Simulation summary

Ga4C3 [R-3m], gap: own, wavelength: 365, period: 100, width: 30, height: 150
functional: Meep, on r²SCAN
365 nm extinction ratio as a wire-grid polarizer: 18.3 dB
transmission of the wire grid at 365 nm: 69 %

V2F7 [Pbcn], gap: HSE06, wavelength: 365, period: 100, width: 30, height: 150
functional: Meep, on r²SCAN
365 nm extinction ratio as a wire-grid polarizer: 0.7 dB
transmission of the wire grid at 365 nm: 92 %

Bi3Cu2Sb3O14 [R-3m]
functional: Meep, on r²SCAN
365 nm extinction ratio as a wire-grid polarizer: 4.6 dB
transmission of the wire grid at 365 nm: 88 %

Sc6Ir7Ga16 [Fm-3m]
functional: Meep, on r²SCAN
365 nm extinction ratio as a wire-grid polarizer: 21.4 dB
transmission of the wire grid at 365 nm: 66 %

Sc4Zn3In [R-3m]
functional: Meep, on r²SCAN
365 nm extinction ratio as a wire-grid polarizer: 24.1 dB
transmission of the wire grid at 365 nm: 65 %

SrLaFeRuO6 [Pc]
functional: Meep, on r²SCAN with the gap of HSE06
365 nm extinction ratio as a wire-grid polarizer: 6.4 dB
transmission of the wire grid at 365 nm: 79 %

alpha-iron
functional: Meep, on r²SCAN
365 nm extinction ratio as a wire-grid polarizer: 38.2 dB
transmission of the wire grid at 365 nm: 64 %

Sm-type thulium
functional: Meep, on r²SCAN
365 nm extinction ratio as a wire-grid polarizer: 24.5 dB
transmission of the wire grid at 365 nm: 67 %

Ba11Cd8Bi14 [C2/m]
functional: Meep, on r²SCAN
365 nm extinction ratio as a wire-grid polarizer: 29.6 dB
transmission of the wire grid at 365 nm: 66 %

TmSc2Bi [P4/mmm]
functional: Meep, on r²SCAN
365 nm extinction ratio as a wire-grid polarizer: 31.1 dB
transmission of the wire grid at 365 nm: 65 %

nickel
functional: Meep, on r²SCAN
365 nm extinction ratio as a wire-grid polarizer: 23.8 dB
transmission of the wire grid at 365 nm: 70 %

Nb2Se3 [P21/m]
functional: Meep, on r²SCAN
365 nm extinction ratio as a wire-grid polarizer: 26.2 dB
transmission of the wire grid at 365 nm: 66 %

Fe2Rh5Si [P4/mmm]
functional: Meep, on r²SCAN
365 nm extinction ratio as a wire-grid polarizer: 32.2 dB
transmission of the wire grid at 365 nm: 69 %

La4Fe3IrSi4 [P-4m2]
functional: Meep, on r²SCAN
365 nm extinction ratio as a wire-grid polarizer: 28.2 dB
transmission of the wire grid at 365 nm: 65 %

CrTiO4(SO4) [P3]
functional: Meep, on r²SCAN+U with the gap of HSE06
365 nm extinction ratio as a wire-grid polarizer: 2.3 dB
transmission of the wire grid at 365 nm: 92 %

Ba3As4 [Fdd2]
functional: Meep, on r²SCAN+rVV10 with the gap of HSE06
365 nm extinction ratio as a wire-grid polarizer: 20.3 dB
transmission of the wire grid at 365 nm: 69 %

MnNi5 [Cmmm]
functional: Meep, on r²SCAN
365 nm extinction ratio as a wire-grid polarizer: 28.2 dB
transmission of the wire grid at 365 nm: 69 %

Sc6Al2O [Fm-3m]
functional: Meep, on r²SCAN
365 nm extinction ratio as a wire-grid polarizer: 17.1 dB
transmission of the wire grid at 365 nm: 63 %

double perovskite strontium copper tellurate
functional: Meep, on r²SCAN+U with the gap of HSE06
365 nm extinction ratio as a wire-grid polarizer: 0.0 dB
transmission of the wire grid at 365 nm: 96 %

pyrite iridium oxide
functional: Meep, on r²SCAN
365 nm extinction ratio as a wire-grid polarizer: 10.3 dB
transmission of the wire grid at 365 nm: 79 %

ordered ZnSnSb1.5As0.5 [C2], gap: HSE06, wavelength: 365, period: 100, width: 30, height: 220
functional: Meep, on r²SCAN with the gap of HSE06
365 nm extinction ratio as a wire-grid polarizer: 61.1 dB
transmission of the wire grid at 365 nm: 49 %

La2ZnNiO6 [R-3], gap: G0W0, wavelength: 365, period: 100, width: 30, height: 150
functional: Meep, on r²SCAN+U with the gap of G0W0 from r²SCAN
365 nm extinction ratio as a wire-grid polarizer: 17.2 dB
transmission of the wire grid at 365 nm: 63 %

HoFe2Al [Pmma]
functional: Meep, on r²SCAN
365 nm extinction ratio as a wire-grid polarizer: 28.9 dB
transmission of the wire grid at 365 nm: 67 %

Ru3IrO8 [Immm]
functional: Meep, on r²SCAN
365 nm extinction ratio as a wire-grid polarizer: 15.3 dB
transmission of the wire grid at 365 nm: 71 %